CsKPtTe2Se (P-1) | r²SCAN+rVV10 | magnetization M 0.00 Bohr magnetons per atom
RbBaZrNbO6 (F-43m) | DFT-r2SCAN | ρ_calc 5.94 g/cc | formation energy with respect to competing phases 7 meV atom⁻¹ | cohesive energy E_c 6.36 eV atom⁻¹
Sc2ZrGa (P4/mmm) | DFT-r2SCAN | ρ_calc 4.97 g/cc | formation energy with respect to competing phases 89 meV atom⁻¹ | cohesive energy E_c 4.47 eV atom⁻¹ | density of states at the Fermi level 0.78 per eV per atom
Si4N5 (C2/m) | DFT-r2SCAN | ρ_calc 3.01 g/cc | formation energy with respect to competing phases 81 meV atom⁻¹ | cohesive energy E_c 5.89 eV atom⁻¹
Na2Y14RhO14I14Br5 (P-1) | DFT-r2SCAN | volume 26.0 Å³ per atom
VMoO5 (Pnma) | r²SCANh | E_form -2.28 eV atom⁻¹
ScAsO3 (R-3) | DFT-r2SCAN | ρ_calc 3.65 g/cc | formation energy with respect to competing phases 43 meV atom⁻¹ | cohesive energy E_c 5.60 eV atom⁻¹
SrTa4O11 (P6322) | DFT-r2SCAN | incompressibility 188 GPa
spinel CdIn2Se4 | DFT-r2SCAN | hydrogenic donor binding energy 4.7 meV | a_B* of a hydrogen-like donor 104.3 angstrom | effective static dielectric constant seen by a point charge 14.6
NaYP2S6 (C2) | r²SCAN+rVV10 | theoretical monolayer E_g,dir − E_g 0.00 eV | monolayer ionization potential 7.13 eV | work function difference ΔΦ between the two faces of a free-standing layer 0.00 eV | theoretical bandgap difference ΔE_g (isolated layer minus bulk crystal) 0.18 eV | net sheet magnetisation of a free-standing layer 0 μB per nm²
Li2Ni2Al3 (I4/mmm) | DFT-r2SCAN | volume 13.6 Å³ per atom
MgAs2 (I4122) | DFT-r2SCAN | ρ_calc 3.98 g/cc | formation energy with respect to competing phases 46 meV atom⁻¹ | cohesive energy E_c 2.91 eV atom⁻¹